DFT results

DFT (r2SCAN) predicts that W on Hf's site near the interface of monoclinic HfO2(001) on amorphous SiO2 (d = 1.1 Å from interface 2 into the monoclinic HfO2 layer, site with 7 O nearest neighbours) (remark: one site in one model; shallow levels aren't counted; includes a wider rearrangement of the stack) has a stable charge with the Fermi level at the VBM of monoclinic HfO2 of 2 e and a stable charge with the Fermi level at the CBM of monoclinic HfO2 of -2 e.